DFT results

Within PBE+D3(BJ), AsLiO3 (#160) (remark: doubtful) is found to have a unit-cell edge length c of 8.038 Å.
Within DFT (PBEsol), SrLaGaO4 (I4mm) (-1% biaxial strain in the (100) plane) is found to have a unit-cell edge length c of 12.36 Å, a theoretical density of 6.569 g/cc, a mean NN distance of 2.088 Å, a shortest O–neighbor distance in the first coordination shell of 1.906 Å, a longest O–neighbour distance in the first coordination sphere of 2.385 Å and an ε_⊥ (normal to the (100) plane) of 0.847 %. Experimentally, unstrained SrLaGaO4 (K2NiF4 type, I4/mmm) has a density of 6.388 g/cm³.
BFeN2 (#187) was studied in rev-vdW-DF2 (remark: doubtful), where its unit-cell edge length c equals 6.191 Å.
Within DFT (PBEsol), ordered Hf0.5Ti0.5N (#123) (-1% isotropic strain within the (100) plane) is found to have a unit-cell edge length c of 4.324 Å, a theoretical density of 10.24 g/cc, a mean NN distance of 2.162 Å, a shortest Ti–neighbor distance in the first coordination shell of 2.162 Å, a longest Ti–neighbour distance in the first coordination sphere of 2.185 Å and an ε_⊥ (normal to the (100) plane) of 0.626 %.
MoS4Zr (#187) (+0.75% [11-20] uniaxial strain) was studied in PBE+D3(BJ), where its unit-cell edge length c equals 12.01 Å, its theoretical density equals 4.505 g/cc, its mean NN distance equals 2.483 Å, its shortest Zr–neighbor distance in the first coordination shell equals 2.525 Å, its longest Zr–neighbour distance in the first coordination sphere equals 2.527 Å and its mean ε_trans equals -0.199 %.
Within DFT (PBEsol), CsTiICl2 (P4/mmm) (-1.5% uniaxial strain along [100]) is found to have a unit-cell edge length c of 5.692 Å, a theoretical density of 4.314 g/cc, a mean NN distance of 2.796 Å, a shortest Ti–neighbor distance in the first coordination shell of 2.497 Å, a longest Ti–neighbour distance in the first coordination sphere of 2.846 Å and a mean ε_trans of 0.600 %.
Within DFT (PBE), Hf8O13 (#148) (-1.6% isotropic strain within the (10-10) plane) is found to have a unit-cell edge length c of 14.70 Å, a theoretical density of 9.292 g/cc, a mean NN distance of 2.073 Å, a shortest Hf–neighbor distance in the first coordination shell of 1.985 Å, a longest Hf–neighbour distance in the first coordination sphere of 2.236 Å and an ε_⊥ (normal to the (10-10) plane) of 1.631 %.
Within DFT (PBEsol), B8 MgTe (-2% isotropic strain within the (10-10) plane) is found to have a unit-cell edge length c of 6.671 Å, a theoretical density of 5.012 g/cc, a mean NN distance of 2.918 Å, a shortest Te–neighbor distance in the first coordination shell of 2.918 Å, a longest Te–neighbour distance in the first coordination sphere of 2.958 Å and an ε_⊥ (normal to the (10-10) plane) of 1.706 %. Experiment gives unstrained MgTe (wurtzite, P63mc) a density of 3.85 g/cm³.